Calculated properties

Within CCSD(T)//ωB97X-D3(BJ), gaseous Ta(NEt2) (name: (diethylamido)tantalum) (remark: not checked against measurements; a ground state's spin is unsure) is found to have an adiabatic ionization energy (the cation is rearranged) of 6.43 eV. gaseous COBr (name: bromooxocarbon) was studied in ωB97M-V//ωB97X-D3(BJ), where its adiabatic ionization energy equals 8.33 eV. Within CCSD(T)//ωB97X-D3(BJ), gaseous Se(OH)(OiPr) (name: hydroxo(isopropoxo)selenium) (remark: not checked against measurements; the ion is at best metastable) is found to have an adiabatic ionization energy of 8.27 eV. Within r2SCAN-D4//ωB97X-D3(BJ), gaseous ZrCl(OEt) (name: chloro(ethoxo)zirconium) (remark: not checked against measurements; a ground state's spin is unsure) is found to have an adiabatic ionization energy of 6.32 eV, a vertical electron affinity of 0.75 eV and an adiabatic electron affinity of 0.87 eV. Within B2GP-PLYP-D3(BJ)//ωB97X-D3(BJ), gaseous VO(OH) (name: hydroxooxovanadium) (remark: not checked against measurements) is found to have an adiabatic ionization energy of 7.81 eV, a vertical electron affinity of 1.02 eV, an adiabatic electron affinity of 1.19 eV and an anion vertical detachment energy of 1.27 eV. gaseous MoCl(OiPr) (name: chloro(isopropoxo)molybdenum) was studied in ωB97M-V//ωB97X-D3(BJ) (remark: not checked against measurements), where its adiabatic ionization energy equals 7.25 eV. gaseous CrCl2 (name: chromium dichloride) was studied in r2SCAN-D4//ωB97X-D3(BJ) (remark: not checked against measurements), where its adiabatic ionization energy equals 9.33 eV, its vertical electron affinity equals 2.21 eV and its adiabatic electron affinity equals 2.55 eV. gaseous HfF3(SMe2) (name: (dimethyl sulfide)trifluorohafnium) was studied in ωB97M-V//ωB97X-D3(BJ) (remark: not checked against measurements), where its adiabatic ionization energy equals 5.63 eV.